DFT results

ordered Sn$_{0.5}$Si$_{0.5}$O$_2$(010) slab (P2$_1$2$_1$2, No. 18), 7.4 Å thick film
functional: rigid-ion Morse (force field)
γ$_{surf}$: 1.74 J/m2

muriate of potash(001) slab, 15.6 Å thick film
functional: SevenNet-l3i5 (machine-learned potential)
γ$_{surf}$: 0.11 J/m2
measured: surface energy 0.11 J/m² (single crystal, (001) face, 298 K, in air, cleavage)

rock-salt NbC (Fm-3m), (001) surface, 8.9 Å film
functional: PBEsol
γ$_{surf}$: 1.69 J/m2
measured: NbC (Fm-3m): mean surface energy 2.35 J/m²

elemental silver(111) slab, 7.2 Å thick film
functional: PET-OMat-S (machine-learned potential)
γ$_{surf}$: 0.72 J/m2
measured: Ag (Fm-3m): mean surface energy 1.14 J/m² (crystal-vapor)

KNaTe(001) slab (Pnma, No. 62), 9.2 Å thick film
functional: PBEsol
γ$_{surf}$: 0.30 J/m2

titanium mononitride(001) slab, 14.9 Å thick film
functional: MEAM (force field)
γ$_{surf}$: 1.30 J/m2

ordered Cd$_{0.2}$Zn$_{0.8}$Se(11$\bar{2}$0) slab (R3m, No. 160), 6.2 Å thick film
functional: r2SCAN
remark: doubtful: it includes the strain energy of another functional's geometry
γ$_{surf}$: 0.41 J/m2

TiMo3N2 (Imm2), (100) surface, 8.5 Å film
functional: SevenNet-0 (machine-learned potential)
γ$_{surf}$: 1.68 J/m2

CrZn$_2$Te$_3$(010) slab (Imm2, No. 44), 6.6 Å thick film
functional: SevenNet-0 (machine-learned potential)
γ$_{surf}$: 0.15 J/m2

iridium(001) slab, 5.8 Å thick film
functional: MEAM (force field)
γ$_{surf}$: 2.91 J/m2

hcp palladium(0001) slab, 9.1 Å thick film
functional: PBEsol
γ$_{surf}$: 1.56 J/m2
measured: Pd (fcc, Fm-3m): mean surface energy 2.1 J/m²

alpha-titanium sesquioxide(0001) slab, 7.0 Å thick film
functional: r2SCAN
remark: doubtful: it includes the strain energy of another functional's geometry
γ$_{surf}$: 1.84 J/m2

tantalum metal(110) slab (Im$\bar{3}$m, No. 229), 7.0 Å thick film
functional: PBE
γ$_{surf}$: 2.35 J/m2
measured: Ta (bcc, Im-3m): mean surface energy 2.9 J/m² (value for 0 K)

NiAgCu$_2$(10$\bar{1}$0) slab (P$\bar{3}$m1, No. 164), 9.2 Å thick film
functional: EAM (force field)
γ$_{surf}$: 1.17 J/m2

W$_2$MoSi$_6$(001) slab (C222, No. 21), 19.8 Å thick film
functional: PET-MAD-S 1.6 (machine-learned potential)
γ$_{surf}$: 1.87 J/m2

GaAl3O6 (R-3), (11-20) surface, 9.7 Å film
functional: PBE
remark: doubtful: it includes the strain energy of another functional's geometry
γ$_{surf}$: 1.48 J/m2

In2GaPAs2 (P3m1), (11-20) surface, 8.3 Å film
functional: MACE-MPA-0 (machine-learned potential)
γ$_{surf}$: 0.49 J/m2

ordered In$_{0.5}$Ga$_{0.5}$Sb$_{0.5}$As$_{0.5}$(11$\bar{2}$0) slab (P3m1, No. 156), 4.2 Å thick film
functional: LDA
γ$_{surf}$: 0.40 J/m2

AlGa$_2$P$_3$(100) slab (Cmc2$_1$, No. 36), 11.6 Å thick film
functional: PBE
γ$_{surf}$: 0.63 J/m2

CrB-type calcium monosilicide(001) slab, 7.7 Å thick film
functional: PET-OMat-S (machine-learned potential)
γ$_{surf}$: 0.84 J/m2

Zn$_2$Ti$_3$O$_8$(0001) slab (R$\bar{3}$m, No. 166), 4.7 Å thick film
functional: PBEsol
γ$_{surf}$: 0.38 J/m2

alpha-moly disilicide(110) slab, 6.8 Å thick film
functional: LDA
remark: doubtful: it includes the strain energy of another functional's geometry
γ$_{surf}$: 2.48 J/m2

silicon dioxide(010) slab (Cc, No. 9), 13.2 Å thick film
functional: PBE+D3(BJ)
remark: doubtful: it includes the strain energy of another functional's geometry
γ$_{surf}$: 1.85 J/m2
measured: SiO2 (phase not stated): mean surface energy 0.287 J/m²

CoCu (C2/m), (100) surface, 8.1 Å film
functional: r2SCAN
remark: doubtful: it includes the strain energy of another functional's geometry
γ$_{surf}$: 1.83 J/m2